Si: silicon with 1 B and 1 F added, and 3 Si removed, in charge state −1, structure 2e35a1 / DFT (r2SCAN) / net change in energy since the start -0.17 eV